When TiNbCuAl5 in P4/mmm, No. 123 (under biaxial strain of +2% in the (001) plane, other dimensions fixed) is calculated with PET-MAD-S 1.6 (machine-learned potential), the E_strained − E_unstrained is 10.73 meV per atom and the mean biaxial stress (tension positive) is 5.360 GPa.
We ran Tersoff (force field) on ordered Ge0.25Si0.75 in P3m1, No. 156 (under biaxial strain of +2.4% in the (0001) plane) and found that its E_strained − E_unstrained is 14.82 meV per atom and its mean biaxial stress (tension positive) is 4.637 GPa.
When IrPtNi6Si8 in Pm, No. 6 (under biaxial strain of -2.4% in the (001) plane) is calculated with PET-OMat-S (machine-learned potential), the E_strained − E_unstrained is 12.86 meV per atom and the mean biaxial stress (tension positive) is -6.720 GPa.
When GeScSbSe4 in I-4m2, No. 119 (+2.4% strain applied along the [001] axis) is calculated with DFT (PBEsol), the E_strained − E_unstrained is 5.087 meV per atom and the applied uniaxial stress (σ > 0 for tension) is 2.696 GPa.
When B3 ZnO (under biaxial strain of -1% in the (111) plane) is calculated with PBEsol+D3(BJ), the E_strained − E_unstrained is 1.424 meV per atom and the mean biaxial stress (tension positive) is -2.032 GPa.
We ran PET-OMAD-S (machine-learned potential) on high quartz (SiO2) (-1.5% strain applied along the [1-100] axis) and found that its E_strained − E_unstrained is 1.107 meV per atom and its applied uniaxial stress (σ > 0 for tension) is -1.700 GPa.
When Pb2AsTaO6 in Amm2, No. 38 (-2% strain applied along the [001] axis) is calculated with DFT (PBEsol), the E_strained − E_unstrained is 1.541 meV per atom and the applied uniaxial stress (σ > 0 for tension) is -1.418 GPa.
When TiMoS4 in P-6m2, No. 187 (+1.5% strain applied along the [1-100] axis) is calculated with PBE+D3(BJ), the E_strained − E_unstrained is 1.914 meV per atom and the applied uniaxial stress (σ > 0 for tension) is 2.518 GPa.